monoclinic HfO2 (P21/c) alloyed with Ba and W at 6.25% and 6.25% of the metal sites, respectively, fully relaxed, single Hf28Ba2W2O64 SQS
functional: DFT (LDA)
remark: not checked against measurements
ΔE vs. Pca2_1: -19.8 meV per formula unit

tetragonal ZrO2:Ga,V (P42/nmc, 9.38% Ga and 9.38% V relative to all cations), fully relaxed, single Zr26Ga3V3O64 SQS
functional: DFT-PBEsol
remark: the same calculation in r2SCAN+rVV10 missed its lab check; the polar phase is strongly distorted; the tetragonal cell is distorted, and is tetragonal only on average
ΔE vs. Pca2_1: -40.1 meV per formula unit